We ran rev-vdW-DF2 on a (010)-oriented surface of SnSi₃CGe₃ (Cm, monoclinic) (7.6 Å film) (remark: doubtful) and found that its work function is 4.36 eV.

When the (010) surface of orthorhombic NiGe (Pnma) (8.7 Å film) is calculated with r²SCAN, the work function is 4.74 eV.

We ran GGA-PBE on a (010)-oriented surface of PtPd₂Ni₃Si₃ (Amm2, orthorhombic) (5.3 Å film) and found that its work function is 4.62 eV.

We ran GGA-PBE on the (11-20) surface of W2MoTaN4 (P3m1) (5.8 Å film) and found that its work function is 4.08 eV.

When a (100)-oriented surface of CaNiZnP₂ (I4̄m2, tetragonal) (3.9 Å film) is calculated with GGA-PBE, the work function is 4.35 eV.

We ran GGA-PBEsol on a (001)-oriented surface of rock-salt NbC (Fm3̄m, cubic) (9.0 Å film) and found that its work function is 3.54 eV. When NbC (Fm-3m) is measured, the work function is 3.8 eV.

When a (100)-oriented surface of CuBiOTe (P4/nmm, tetragonal) (6.0 Å film) is calculated with r²SCAN, the work function is 3.69 eV.

When a (110)-oriented surface of B2 YRh (Pm3̄m, cubic) (7.2 Å film) is calculated with GGA-PBEsol, the work function is 3.74 eV.